DFT results

[LDA] CaNi3Al2 [P6/mmm]: isotropic shear modulus μ (Hill approximation) = 75.17 GPa, Hill-averaged Young's modulus = 189.1 GPa, elastic tensor component C11 = 209.8 GPa, elastic tensor component C12 = 66.44 GPa, elastic tensor component C13 = 91.41 GPa, elastic tensor component C33 = 268.7 GPa
[SevenNet-l3i5 (machine-learned potential)] Rb5CuO2Te [P4/mmm]: isotropic shear modulus μ (Hill approximation) = 7.77 GPa, Hill-averaged Young's modulus = 20.46 GPa, elastic tensor component C11 = 32.31 GPa, elastic tensor component C12 = 8.18 GPa, elastic tensor component C13 = 12.33 GPa, elastic tensor component C33 = 38.24 GPa
[PET-OMAD-S (machine-learned potential)] In2SbAsS6 [Pmn2_1]: isotropic shear modulus μ (Hill approximation) = 13.86 GPa, Hill-averaged Young's modulus = 35.14 GPa, polycrystalline Poisson's ratio ν (Hill average) = 0.268, longitudinal sound speed in the polycrystalline material = 3.145 km s⁻¹, polycrystalline transverse sound velocity = 1.771 km s⁻¹, Debye temperature ΘD from the average sound velocity = 205.5 K
[SOGGA11] SnGeSeTe [P4mm]: isotropic shear modulus μ (Hill approximation) = 28.48 GPa, Hill-averaged Young's modulus = 72.46 GPa, elastic tensor component C11 = 113.3 GPa, elastic tensor component C12 = 77.09 GPa, elastic tensor component C13 = -2.54 GPa, elastic tensor component C33 = 118.8 GPa